Computed values

AMSET without the carriers' screening of phonons (r2SCAN's bands fitted to HSE06's, with spin-orbit coupling) run on CuBeGaSe3 in I-42d, temperature: 600, bands: hse06, carriers: electrons, doping: 19 finished: mobility of electrons at 600 K by AMSET = 161 cm²/(V s), mobility of electrons at 600 K by AMSET along the second-best axis = 185 cm²/(V s), share of polar phonons in the pure crystal's scattering of electrons at 600 K = 93 %, rate at which polar phonons scatter electrons in the pure crystal at 600 K = 43.5 per ps, mobility with 10¹⁹ electrons per cm³ at 600 K by AMSET = 98 cm²/(V s), conductivity with 10¹⁹ electrons per cm³ at 600 K by AMSET = 157 S/cm
AMSET without the carriers' screening of phonons (r2SCAN's bands fitted to HSE06's, with spin-orbit coupling) run on InS in P63/mmc finished: mobility of electrons at 600 K by AMSET = 128 cm²/(V s), peak power factor with electrons at 600 K by AMSET = 5.2 μW/(cm K²), Seebeck coefficient with 10¹⁹ electrons per cm³ at 600 K by AMSET = -186 μV/K, peak figure of merit with electrons at 600 K for an assumed lattice = 0.25, mobility of electrons at 600 K by AMSET along the second-best axis = 116 cm²/(V s), rate at which polar phonons scatter electrons in the pure crystal at 600 K = 65.4 per ps
AMSET without the carriers' screening of phonons (r2SCAN's bands fitted to HSE06's, with spin-orbit coupling) run on Cd₃Te₂S in P3m1, trigonal finished: mobility of electrons at 600 K by AMSET = 138 cm²/(V s), peak power factor with electrons at 600 K by AMSET = 3.6 μW/(cm K²), Seebeck coefficient with 10¹⁹ electrons per cm³ at 600 K by AMSET = -150 μV/K, peak figure of merit with electrons at 600 K for an assumed lattice = 0.18, mobility of electrons at 600 K by AMSET along the second-best axis = 134 cm²/(V s), rate at which polar phonons scatter electrons in the pure crystal at 600 K = 81.9 per ps
AMSET without the carriers' screening of phonons (r2SCAN's bands fitted to HSE06's, with spin-orbit coupling) run on Mg₂HgS₃ in Cmc2₁, orthorhombic, temperature: 600, bands: hse06, carriers: electrons, doping: 19 finished: mobility of electrons at 600 K by AMSET = 28 cm²/(V s), mobility of electrons at 600 K by AMSET along the second-best axis = 29 cm²/(V s), share of polar phonons in the pure crystal's scattering of electrons at 600 K = 96 %, rate at which polar phonons scatter electrons in the pure crystal at 600 K = 203.3 per ps, mobility with 10¹⁹ electrons per cm³ at 600 K by AMSET = 24 cm²/(V s), conductivity with 10¹⁹ electrons per cm³ at 600 K by AMSET = 39 S/cm